{"compound": "ordered Hf₀.₂Zr₀.₈", "space_group": "No. 74", "method": "r2SCAN", "shear modulus [GPa]": 45.6, "Young's modulus [GPa]": 119, "Poisson's ratio": 0.30, "theoretical density [g/cc]": 7.84, "bulk modulus (K) [GPa]": 98.1, "Ranganathan–Ostoja-Starzewski anisotropy index": 0.92}
{"compound": "Ni3In2S2", "space_group": "R-3m", "method": "r2SCAN", "number of electrons in occupied 3d states per Ni atom": 8.8, "EF-referenced center of mass of the occupied Ni 3d partial DOS [eV]": -2.24, "number of electrons in occupied 5s states per In atom": 1.4, "EF-referenced center of mass of the occupied In 5s partial DOS [eV]": -5.68, "number of electrons in occupied 5p states per In atom": 1.9, "number of electrons in occupied 3p states per S atom": 4.5}
{"compound": "Sr₂Cu₃InSn₄", "space_group": "No. 115", "method": "r2SCAN", "enthalpy of formation [eV atom⁻¹]": -0.36}
{"compound": "Ba₂LaF₇", "space_group": "No. 14", "method": "r2SCAN", "atomic volume [Å³ per atom]": 16.5}
{"compound": "Ba₂SnAs₂", "space_group": "No. 127", "method": "r²SCAN+rVV10", "resistivity–mean free path product along the worst axis [×10⁻¹⁶ Ω m²]": 40.9}
{"compound": "chalcopyrite MgSnAs2", "space_group": "I-42d", "method": "r²SCAN+rVV10", "bulk modulus K [GPa]": 55}
{"compound": "K₂PtNp₃O₁₂", "space_group": "No. 166", "method": "r2SCAN", "enthalpy of formation [eV atom⁻¹]": -2.46}
{"compound": "NiRuRhPt", "space_group": "No. 119", "method": "r2SCAN", "density of states at the Fermi energy including spin-orbit interaction [per eV per atom]": 0.98, "cohesive energy including spin-orbit coupling [eV atom⁻¹]": 5.27}
{"compound": "LaTiAs₂", "space_group": "No. 166", "method": "r2SCAN", "plasma frequency ωp [eV]": 2.43, "root-mean-square Fermi velocity [×10⁵ m/s]": 3.46, "product of electrical resistivity ρ and carrier mean free path λ [×10⁻¹⁶ Ω m²]": 30.3, "ωp,min [eV]": 2.38, "largest intraband plasma frequency [eV]": 2.46, "ρλ product along the best axis [×10⁻¹⁶ Ω m²]": 29.3}
{"compound": "Rb₂CmF₆", "space_group": "No. 189", "method": "r2SCAN", "valence-band separation Ev1 − Ev2 within the VBM spin channel [eV]": 0.00, "E_VBM − E_VBM(opposite spin) [eV]": 0.22}
{"compound": "BiPt₃O₆", "space_group": "No. 65", "method": "r2SCAN", "CIE L*": 62, "CIELAB red-green coordinate a*": 5, "colour coordinate b*": -3, "C* value in CIELAB color space": 6}
{"compound": "ScMgPdAg", "space_group": "No. 216", "method": "r2SCAN", "nearest-neighbour Mg–Pd distance [Å]": 2.85, "nearest-neighbour Sc–Ag distance [Å]": 2.85}